First-principles data

BH3 adsorbed on Si(100)-(2×1), with one H on each dimer atom, coverage 0.85 per nm², intact | r2SCAN+rVV10 | shortest interfacial B-Si bond, adsorbate B to substrate Si 2.24 angstrom | shortest interfacial B-H bond, adsorbate B to substrate H 1.31 angstrom | largest change in B-H bond length on adsorption 0.031 angstrom
BC adsorbate on the silicon-terminated (112) face of tetragonal-phase WSi<sub>2</sub> | rev-vdW-DF2 | nearest-neighbour B_ads–Si_surf distance 1.92 angstrom | nearest-neighbour B_ads–W_surf distance 2.29 angstrom | nearest-neighbour C_ads–Si_surf distance 1.88 angstrom | nearest-neighbour C_ads–W_surf distance 2.30 angstrom | intramolecular B–C bond length of the adsorbed species 1.48 angstrom
BH<sub>3</sub>/H/Si<sub>0.5</sub>Ge<sub>0.5</sub>(100)-(2×1) with 1 ML H, i.e. one H per surface dimer atom, not dissociated, surface concentration 0.82E14 cm-2 | r2SCAN+rVV10 (remark: one random arrangement of the alloy) | shortest interfacial B-Si bond, adsorbate B to substrate Si 2.23 angstrom | shortest interfacial B-H bond, adsorbate B to substrate H 1.31 angstrom | largest change in B-H bond length on adsorption 0.033 angstrom